Computed values

* P atom dissolved interstitially in amorphous Ta₅₀N₃₂O₁₈, inserted into the largest voids, then relaxed, average over sites: r2SCAN meta-GGA (remark: a learned potential made the glass) Bader effective charge of P at its stable site, positive for electron loss -1.32 e, Bader volume of P at rest 20.3 Å^3, P magnetic moment at the energy minimum 0 Bohr magnetons, nearest-neighbor distance of P in the relaxed structure 2.40 Å
* TiAl₃ in I4/mmm, no. 139, P interstitial defect (Pᵢ), preferred site, P with 5 Al and 4 Ti as neighbors, host Al displaced from regular lattice positions: r2SCAN meta-GGA Bader charge on P -3.01 e, phosphorus atomic volume V from Bader partitioning 25.2 Å^3